BEEF-vdW gives K substituting for Na (4-fold site) in Na10SrSn12 (space group I-43m) (1 in 20) a theoretical width of the largest electronic gap close to E_F of 0.708 eV and a theoretical energy gap between occupied and unoccupied states of 0.708 eV.